First-principles data

At the r2SCAN level, the (100) tetragonal Rh₃RuHf₄ surface (space group I4/mmm) (slab thickness = 4.5 Å) shows a surface energy per unit area of 1.7 J/m².

According to PBEsol, the (010) monoclinic SnIn₂Au₃ surface (space group P2₁/m) (slab thickness = 3.8 Å) has a surface energy per unit area of 0.6 J/m².

According to PBEsol, the (112̄0) rhombohedral ordered Cd₀.₈Zn₀.₂Se surface (space group R3m) (slab thickness = 6.3 Å) has a surface energy per unit area of 0.4 J/m².

According to WC, the (010) orthorhombic In₃ZrHf₂ surface (space group Cmmm) (slab thickness = 19.7 Å) (remark: doubtful: it includes the strain energy of another functional's geometry) has a surface energy per unit area of 1.5 J/m².

At the HISS level, the (010) orthorhombic Zn₈Ag₂Ir surface (space group Immm) (slab thickness = 10.1 Å) (remark: doubtful: it includes the strain energy of another functional's geometry) shows a surface energy per unit area of 1.1 J/m².

At the r²SCAN+rVV10 level, the (100) tetragonal Ir₂LaMg₄ surface (space group P4₂/mnm) (slab thickness = 8.4 Å) (remark: doubtful: it includes the strain energy of another functional's geometry) shows a surface energy per unit area of 1.5 J/m².

According to PET-OMat-S (machine-learned potential), the (110) tetragonal B₂PAs surface (space group I4̄2d) (slab thickness = 6.6 Å) has a surface energy per unit area of 1.7 J/m².

At the PBEsol level, the (101) surface of CrRh2 (space group I4/mmm) (12.9 Å film) shows a surface energy per unit area of 2.8 J/m².

At the MACE-MPA-0 (machine-learned potential) level, the (11-20) surface of PtNi2Cu3 (space group P3m1) (6.5 Å film) shows a surface energy per unit area of 1.8 J/m².

According to PET-OMAD-S+D3(BJ) (machine-learned potential), the (100) tetragonal InScYN₃ surface (space group P4/nmm) (slab thickness = 6.6 Å) has a surface energy per unit area of 2.5 J/m².

According to r2SCAN, the (11-20) surface of Ti4Ru (space group R-3m) (4.4 Å film) has a surface energy per unit area of 2.2 J/m².

At the optB88-vdW level, the (100) surface of Pd2Cu2Sn (space group C2/m) (12.6 Å film) (remark: doubtful: it includes the strain energy of another functional's geometry) shows a surface energy per unit area of 1.1 J/m².

According to HSE12s, the (010) monoclinic Pd₃MgP surface (space group P2₁/m) (slab thickness = 5.9 Å) (remark: doubtful: it includes the strain energy of another functional's geometry) has a surface energy per unit area of 1.0 J/m².

At the HSE06 level, the (001) monoclinic MoYN₃ surface (space group C2/c) (slab thickness = 5.8 Å) (remark: doubtful: it includes the strain energy of another functional's geometry) shows a surface energy per unit area of 1.3 J/m².

According to PET-OMat-S (machine-learned potential), the (010) orthorhombic Rh₂Ta surface (space group Cmmm) (slab thickness = 6.0 Å) has a surface energy per unit area of 2.7 J/m².

According to MS-B86bl, the (110) surface of TiRu2Ni3Al4 (space group P4mm) (8.4 Å film) (remark: doubtful: it includes the strain energy of another functional's geometry) has a surface energy per unit area of 2.0 J/m².